Computed values

We ran DFT-r2SCAN on trigonal DyLi<sub>3</sub>P<sub>2</sub> (space group P-3m1) and found that its density is 4.24 g/cm³ and its energy above competing phases is -3 meV/atom.

We ran DFT-r2SCAN on orthorhombic Ni<sub>2</sub>Lu<sub>4</sub>C<sub>5</sub> (space group Pmm2) and found that its net moment is 0.00 μB/atom.